First-principles data

| Formula | System | Theory | Remark | Result |
|---|---|---|---|---|
| the aqueous cleavage of the Si-N bond of Si(OH)3-NH2 (a cluster model of silicon nitride) by OH⁻ | 2 further explicit waters, etchant at 1 mol/L, associative path | r²SCAN-D4/SMD//B3LYP-D4 | this method missed its lab check; ωB97M-V's Si-N barriers are far below those from measured etch rates | free energy of activation ΔG_act (25 °C, max. rise from reactants or any prior minimum) 46.0 kJ mol⁻¹; base-10 logarithm of the per-bond Eyring rate in s⁻¹ at 25 °C and an etchant concentration of 1 mol L⁻¹ 4.7 |
| the aqueous cleavage of the Si-N bond of Si(NH2)(OH)2-NH2 (a cluster model of silicon nitride) by H2F3⁻ | 3 further explicit waters, etchant at 1 mol/L, an alternative to the lowest path found, associative path | ωB97M-V/C-PCM//B3LYP-D4 | this method missed its lab check; ωB97M-V's Si-N barriers are far below those from measured etch rates | free energy of activation ΔG_act (25 °C, max. rise from reactants or any prior minimum) 33.6 kJ mol⁻¹ |
| GeH3-H + H2SO5 reaction (Ge–H oxidation, aqueous) | microsolvated by 3 additional waters, 1 M etchant with its components preassociated, oxidation in a single step | ωB97M-V/C-PCM//B3LYP-D4 | this method missed its lab check; B3LYP-D4 and ωB97M-V disagree, so the saddle may be misplaced; probably too high, as this functional overestimates saddles with a long O-O bond; ωB97M-V's barriers for Ge and SiGe are far above those from measured etch rates | free energy of activation ΔG_act (25 °C, max. rise from reactants or any prior minimum) 154.8 kJ mol⁻¹; log10(k_Eyring/s⁻¹) per bond at 25 °C with 1 mol/L pre-associated etchant -14.3 |
| the aqueous cleavage of the Ge-Ge bond of GeH2(GeH3)-GeH3 (a cluster model of germanium) by water | 4 further explicit waters, in pure water, direct path with no adduct | ωB97M-V/SMD//B3LYP-D4 | this method missed its lab check; ωB97M-V's barriers for Ge and SiGe are far above those from measured etch rates | free energy of activation ΔG_act (25 °C, max. rise from reactants or any prior minimum) 171.7 kJ mol⁻¹; common logarithm of the transition-state theory (TST) rate per bond per second in pure water at 25 °C -17.3 |
| the aqueous cleavage of the Si-N bond of SiF3-N(SiH3)2 (a cluster model of silicon nitride) by HF | 4 further explicit waters, etchant at 1 mol/L, associative path | LC-ωPBE-D3(BJ)/SMD//B3LYP-D4 | this method missed its lab check; rough, as its top isn't a saddle; ωB97M-V's Si-N barriers are far below those from measured etch rates | free energy of activation ΔG_act (25 °C, max. rise from reactants or any prior minimum) 36.0 kJ mol⁻¹; base-10 logarithm of the per-bond Eyring rate in s⁻¹ at 25 °C and an etchant concentration of 1 mol L⁻¹ 6.5 |
| reaction of H3PO4 with Si(OH)2F–OSiH3 (model compound for SiO2) that cleaves the Si–O linkage in aqueous solution | 6 additional explicit water molecules, 1 M etchant, associative mechanism | LC-ωPBE-D3(BJ)/SMD//B3LYP-D4 | this method missed its lab check | free energy of activation ΔG_act (25 °C, max. rise from reactants or any prior minimum) 62.5 kJ mol⁻¹; base-10 logarithm of the per-bond Eyring rate in s⁻¹ at 25 °C and an etchant concentration of 1 mol L⁻¹ 1.8 |
| HF-mediated oxidation of the Si-Si linkage of cluster SiHF2-SiH3 (silicon model) by peracetic acid in H2O | 1 mol dm⁻³ preassociated etchant, 3 further water molecules treated explicitly, oxidation in more than one elementary step | ωB97M-V/SMD//B3LYP-D4 | this method missed its lab check | free energy of activation ΔG_act (25 °C, max. rise from reactants or any prior minimum) 55.5 kJ mol⁻¹; log10(k_Eyring/s⁻¹) per bond at 25 °C with 1 mol/L pre-associated etchant 3.1 |
| the aqueous cleavage of the Si-O bond of Si(OH)F2-OSiH3 (a cluster model of SiO2) by acid hydrolysis with H3O⁺ | no further explicit waters, etchant at 1 mol/L, associative path | DLPNO-CCSD(T)/CBS//B3LYP-D4 plus ωB97M-V/SMD solvation | this method missed its lab check; with so few waters the barrier may be far off | free energy of activation ΔG_act (25 °C, max. rise from reactants or any prior minimum) 99.2 kJ mol⁻¹; base-10 logarithm of the per-bond Eyring rate in s⁻¹ at 25 °C and an etchant concentration of 1 mol L⁻¹ -4.6 |